Calculated properties

1. CoCu (P6_3/mmc): DFT (PBE) formation energy per atom 0.15 eV atom⁻¹
2. As (Cmce), sheet, 5 layers: DFT (r2SCAN) density of states within about 0.2 eV of the Fermi energy 0.053 states/eV per atom
3. ordered TaW0.5Mo0.5Al6 (Pmmm), neutral O(i) defect, supercell of 32 atoms: LAK (remark: doubtful) density of states within about 0.4 eV of the Fermi energy 0.322 states/eV per atom
4. SiC4 (R3m): DFT (PBE) cell parameter a 2.777 Å, lattice constant c 34.18 Å
5. (11-20) alpha-sodium cobalt oxide surface, t_film = 8.7 Å: DFT (r2SCAN) calculated E_g^dir 0.456 eV
6. BiSbTe2 (P3m1), neutral Sb interstitial, 36-atom cell, from the pure elements: PBE+D3(BJ) (remark: doubtful) formation energy E_f 2.20 eV
7. (100) Zr5CN4 surface (C2/m), t_film = 9.3 Å: DFT (PBEsol) surface energy γ 2.86 J/m²
8. (11-20) TaMoN2 surface (P3m1), t_film = 4.6 Å: DFT (PBE) work function Φ 3.25 eV